Simulation summary

* cubic V (space group #229), ε = +2.25% along [111], all other strain components zero: MACE-MPA-0 (machine-learned potential) strain energy E_s 3.720 meV per atom, σ (uniaxial, tension positive) 3.839 GPa
* orthorhombic In₂Te (space group #42): r2SCAN meta-GGA lattice parameter along the a axis 4.526 Å, density 6.029 g/cm^3, average distance from each atom to its closest neighbor 3.090 Å, smallest first-neighbour distance of indium 3.090 Å; vs experiment: In2Te (phase not stated): density = 6.47 g/cm³